Computed values

| Formula | Space group | System | measured | Method | Remark | Result |
|---|---|---|---|---|---|---|
| As₂BaCdO₇ | P1̄, #2 | - | - | G₀W₀@r²SCAN | - | calculated band gap by G0W0 5.56 eV |
| hafnium zirconium silicide (HfZr₅Si₄) | P4/m, #83 | - | - | DFT-r2SCAN | - | volume 18.6 Å³ per atom |
| intermetallic Fe₃CoAl₄ | P4/mmm, #123 | - | - | DFT-PBEsol | the magnetic order is undecided | magnetic moment 0.23 μB per atom |
| wurtzite GaN | P6₃mc, #186 | - | hole mass 0.6 m_e (hexagonal, 298 K) | r²SCAN+rVV10, without spin-orbit coupling, averaged at 300 K, over all directions | - | mean hole mass 1.50 mₑ |
| (111)-oriented beta-Mn₂O₇V₂ surface | C2/m, #12 | - | - | r²SCAN+U | - | surface energy 0.67 J/m² |
| (001)-oriented orthorhombic SbZn surface | Pbca, #61 | - | - | DFT-r2SCAN | - | surface energy 0.37 J/m² |
| (100)-oriented C₃N₆Sm₂ surface | C2/m, #12 | - | - | r²SCAN+rVV10 | - | surface energy 0.63 J/m² |
| NdPtSi | I41md | (110) surface | - | DFT-r2SCAN | - | work function 3.72 eV |
| Bi₂Br₃I₆K₃ | P2₁/c, #14 | - | - | r²SCAN+rVV10 | - | volume 39.8 Å³ per atom |
| manganese rhodium mercury silicide (Mn₁₆Rh₁₅HgSi₁₆) | Cm, #8 | - | - | DFT-r2SCAN | - | formation energy -0.65 eV per atom |
| C₄F₁₂S₂ | P2₁/c, #14 | - | - | r²SCAN+rVV10 | - | formation energy -1.40 eV per atom |
| potassium cadmium zinc phosphide (KCd₂Zn₂P₃) | R3̄m, #166 | - | - | DFT-HSE06 | - | calculated least direct gap 1.08 eV; calculated band gap with spin-orbit coupling 1.06 eV |